AlAs (F-43m) at 6.25% Si occupancy of the Al site (1.4×10²¹ Si atoms per cm³), periodic array of neutral dopants, at the undoped r2SCAN lattice, no spin-orbit coupling by HSE06 on r2SCAN geometries (remark: this method missed its lab check) => calculated energy gap change of the dopant-free host with an equal number of excess electrons in a homogeneous neutralizing background -0.069 eV, optical effective mass m*_opt of the dopant-free host with as many extra electrons and a uniform neutralizing background 0.417 mₑ, unscreened plasma energy ħω_p of the undoped host at the same electron density in jellium 2.13 eV
lone molybdenum adatom at a close-packed step on Mo(110) whose edge has nickel in every second site by transition-state theory on RPBE with PBEsol's prefactor (remark: the same calculation in r2SCAN+rVV10 missed its lab check on barriers; the adatom is metastable, as it's lower once it enters or rearranges the surface; the added element's arrangement is assumed; the prefactor is assumed, and may be tenfold off) => frequency per pathway of exchange descent at the step edge at 25 °C 1.5e+06 s⁻¹, frequency per pathway of exchange descent at the step edge at 100 °C 2.6e+07 s⁻¹, frequency per pathway of exchange descent at the step edge at 250 °C 6.6e+08 s⁻¹, frequency per pathway of exchange descent at the step edge at 400 °C 4e+09 s⁻¹
reaction Ti(N(CH3)2)4(g) + 2 SiH3Cl(g) → TiSi2(s) + 2 HN(CH3)2(g) + 2 CH3NCH2(g) + 2 H2(g) + 2 HCl(g) by rev-vdW-DF2 (remark: this method missed its lab check, putting depositions too far uphill) => reaction energy without zero-point or thermal corrections 3.62 eV, Gibbs reaction energy at 200 °C, all gases at 1 bar each 0.30 eV, Gibbs reaction energy at 300 °C, all gases at 1 bar each -0.35 eV, Gibbs reaction energy at 400 °C, all gases at 1 bar each -0.99 eV
nitrogen vacancy (V_N) in the vicinity of the Al2SiO5/GaN(0001) interface, 0.8 Å into the GaN from interface 2, the N face, (000-1), of GaN against Al2SiO5, at a site bonded to 3 Ga + 1 Si, Fermi level at the VBM of GaN, against N2 molecules by HISS (remark: one site in one model; not checked against measurements) => E_f (q = -1) 7.49 eV, E_f (q = -2) 12.15 eV
HfZrO4 in Pc, Y replacing Zr adjacent to an O monovacancy (YZr–VO), on the O site with 1 Hf + 2 Zr neighbours at a mean 2.11 Å, net spin 1 μB at charge +2 and 0 μB at charge +1 by r2SCAN + one-dimensional multiphonon theory with HSE06 coupling (remark: one charge would lose its carrier to a band; the host also self-traps holes; from an extrapolated curve; such values missed their lab check badly, and real capture can be far faster) => σp(T = 300 K) for direct multiphonon capture of a hole at a defect of charge +1 2.7e-21 cm²
Mg_Ga near the Al2O3/Al0.25Ga0.75N(0001) interface, 3.5 Å into the Al0.25Ga0.75N from interface 1, the Ga face, (0001), of Al0.25Ga0.75N against Al2O3 by HSE06 hybrid DFT (remark: one site in one model; involves a charge at which the stack's own anions bond to each other; this method missed its lab check) => (+1/0) charge transition level above the VBM of Al0.25Ga0.75N 0.25 eV
Re_3 cluster on the clean wurtzite ZnO(10-10) surface by r2SCAN+rVV10 (remark: this method missed its lab check; reactions weren't searched for, so a lower one may exist) => energy of a surface-bond-breaking form relative to the ground-state intact form -2.87 eV
bare In0.5Ga0.5As(110), surface As atom (bonded to Ga and In, and to O of the adsorbate; 1.1 Å above the adsorbate-free surface's top heavy atom) beside intact adsorbed O2, coverage 0.69 per nm² by r2SCAN+rVV10 (remark: the alloy is an ordered stand-in; a bond of the surface opens) => d(As–Ga) 2.48 Å, d(As–In) 2.68 Å, distance from surface As to the bonded O atom of the adsorbate 1.86 Å
Si dangling bond back-bonded to two Si and one O near the SiO2/Si(001) interface, 1.2 Å into the Si from interface 1, total charge 0, reaction: Si-Cl + H2O → Si-OH + HCl by r2SCAN+rVV10 + transition-state theory with a kT/h prefactor (remark: one path at one site in one model; an end point may not be fully relaxed; not checked against measurements) => log₁₀ of the forward reaction rate (s⁻¹) including zero-point energy at 125 °C -0.9, log₁₀ of the forward reaction rate (s⁻¹) including zero-point energy at 400 °C 5.0
non-crystalline Ga2O3, Ga atom (bonded to 5 O; 2.45 Å from the defect) at interstitial H (charge +1; as a hydroxyl; nearest metals Ga at 2.4 Å, Ga at 2.4 Å, Ga at 2.5 Å, Ga at 2.5 Å and Ga at 2.6 Å) by LAK on r2SCAN geometries (remark: such values missed their lab check; a learned potential made the glass; the sign means little, as η is near 1) => nuclear quadrupole coupling constant C_Q of ⁷¹Ga 29.1 MHz
α-Al2O3 in R-3c, Au on Al's site, charge -1, spin 1/2, about C1 symmetry, nucleus: O with 3 Al at 1.82 to 1.95 Å and 1 Au at 2.28 Å, 2.28 Å from the atom with the most spin by DD-PBE0 on HSE06 geometries => ¹⁷O hyperfine coupling (Axx + Ayy + Azz)/3 -50.3 MHz, anisotropic ¹⁷O hyperfine coupling constant b (A∥ = a + 2b) -16.2 MHz, ¹⁷O CQ 2.03 MHz, spin density integrated over the atom's Voronoi cell 0.091 electrons
quartz (SiO2) in P3_221, S replacing O adjacent to an interstitial Li atom (S_O–Li_i), net spin 0 μB at charge +1 and 1 μB at charge 0 by r2SCAN meta-GGA (remark: a lower electronic state was found; one charge is never the lowest (negative U); the pair isn't bound at some charges; one vibration describes it poorly; from an extrapolated curve; such barriers missed their lab check, and real ones can be far lower) => classical barrier for electron capture at charge state +1 (configuration-coordinate diagram) 1.05 eV, activation barrier for capture of an electron at charge +1, Marcus model 0.65 eV, ΔEb for h⁺ capture (Marcus), initial charge state 0 0.25 eV
SiHCl3 adsorbed on Si-terminated TaSi2(10-12) precovered with 7.9 CH3O per nm², 1.53 nm² cell by rev-vdW-DF2 (remark: the surface itself rearranges; the layer rearranges into a lower form than its reference; an adsorbed state may be short-lived; the layer has a lower arrangement that the search missed; the search may have missed a lower arrangement of the layer; may include a further rebuilding of the surface) => net charge of the adsorbed species by Bader analysis -0.02 e, ΔΦ (after minus before adsorption) 0.28 eV, highest harmonic vibrational frequency of the adsorbate 2195 cm^-1
2H-AlN, Ga replacing Al adjacent to a N interstitial (Ga_Al–N_i), charge +2, spin 1/2, about C1 symmetry, nucleus: Al with 4 N at 1.83 to 2.00 Å, 2.48 Å from the atom with the most spin by DD-PBE0 on HSE06 geometries => ²⁷Al CQ 21.6 MHz, spin density integrated over the atom's Voronoi cell 0.020 electrons
intermediate 3 for the HF-mediated scission of the Si–N bond in SiF3–N(SiH3)2 (model cluster for SiNₓ) in water, 4 further explicit waters, etchant at 1 mol/L, associative path; at this point: adduct by ωB97M-V/SMD//B3LYP-D4 => Si-N WBO (bond to leaving group) 0.41, partial charge on the central Si from IAO population analysis 1.97 e, IAO atomic charge on the departing N atom -1.09 e, Wiberg bond index (WBI) for the new Si-O bond 0.44
adsorbate-free buckled-dimer Si(100)-p(2×2) surface, one impact of a neutral 25 eV Ne atom, incident along the normal, aimed at a point 0.1 Å from the highest Si atom, on a line that passes 0.10 Å from Si at the top and 1.82 Å from Si 1.4 Å below the top, slab at 0 K, depths below the host's highest atom, negative above it by r2SCAN molecular dynamics (remark: one trajectory, not a mean) => instantaneous separation r between the projectile and its nearest neighbour at 52.3 fs 3.42 Å
NbSi2 in P6222, Ge migration by the vacancy mechanism, on Si's site, paired with a vacancy of Si, rich limits set by the pure elements or spontaneous vacancies, ignoring other compounds by PBEsol on r2SCAN geometries (remark: the same calculation in r2SCAN missed its lab check; diffusion in real samples may be far faster) => activation energy of diffusion with equilibrium vacancies, Nb-rich 2.45 eV, activation energy of diffusion with equilibrium vacancies, Si-rich 3.44 eV
reaction NiCl2* + Si* → NiCl* + SiCl* on the Ni(111) surface by rev-vdW-DF2 (remark: this method missed its lab check; the saddle is only one stage's, and another may be higher; a lower minimum lies just before the saddle; DFT didn't follow the whole path) => transition-state energy relative to the separately adsorbed reactants 0.16 eV
amorphous indium zinc oxide with an atomic In:Zn ratio of 1:3, O atom (bonded to 2 In and 1 Zn; 3.20 Å from the defect) at an O vacancy (charge +2; the missing O was bonded to 4 Zn; nearest metals Zn at 1.9 Å, Zn at 2.1 Å, Zn at 2.4 Å, Zn at 2.9 Å and Zn at 2.9 Å) by HSE06 on r2SCAN geometries (remark: such values missed their lab check; a learned potential made the glass) => C_Q(¹⁷O) 5.39 MHz
C-type Y2O3, Al replacing Y adjacent to Ca replacing Y (AlY–CaY), charge 0, spin 1/2, on the Y site with 6 O at a mean 2.28 Å and the Y site with 6 O at a mean 2.28 Å, about C1 symmetry, nucleus: Al with 4 O at 1.83 to 1.88 Å, part of the defect, 2.86 Å from the atom with the most spin by PBEsol on HSE06 geometries (remark: a lower, rearranged state exists; the isotropic part lacks core polarization) => isotropic hyperfine parameter a for ²⁷Al -7.70 MHz, axial part b of the aluminum-27 hyperfine interaction (A∥ = A_iso + 2b) 0.38 MHz
HfO2 in the polar orthorhombic Pca2_1 structure with La replacing 6.25% of the cations and O vacancies on 1.56% (compensating) and 3.12% (uncompensated) of the O sites, stress-free, one quasi-random Hf30La2O61 cell, uniform polarization reversal through the tetragonal structure by r2SCAN+rVV10 (remark: an electronic state is unsure; the tetragonal structure is distorted) => volume per cation site at the transition state 33.86 Å3, calculated bandgap (at the transition state) 1.12 eV
Rh(CH2CHCH2) adsorbed on Al/Rh-terminated RhAl(110) precovered with 3.0 I per nm², 1.01 nm² cell by rev-vdW-DF2 => d(Rh_ads–Al_surf), shortest 2.35 Å, shortest rhodium-rhodium bond from adsorbate to surface 2.76 Å, d(C_ads–Rh_surf), shortest 2.21 Å, longest C–H bond in the adsorbed species 1.11 Å, longest Rh–C bond in the adsorbed species 2.19 Å, maximum C-C bond length within the adsorbate 1.47 Å
polar Pca2_1 Hf0.5Zr0.5O2(001) slab between the (110) faces of two molybdenum electrodes shorted together, 8 cation planes thick, ordered alloy, bcc Mo strained to fit the film, abrupt single-domain model, polarization counted from cubic fluorite, with V in place of all the outermost cations and 1/2 O added for each outermost cation at its top interface by PBEsol with a finer k-mesh on r2SCAN+rVV10 geometries (remark: not checked against measurements) => energy difference between the two polarisation directions (upward minus downward) -0.73 J m-2
β-Si3N4(0001) with 6.0 Si-H and 6.0 NH per nm², etch step (*N)2(*NH)SiH + HF(g) + HF(g) → (*N)2(*NH)SiF + HF(g) + H2(g) (HF replacing H, with a second HF as the proton's relay), 1.50 nm² cell by RPBE//r2SCAN+rVV10 (remark: not checked against measurements) => coadsorption energy E_coads of both reactant molecules (negative = bound) -0.53 eV, ΔE (separated reactants → separated products) -1.31 eV, reaction energy from separated reactants to adsorbed products -1.41 eV, E_des (both gaseous products together) 0.10 eV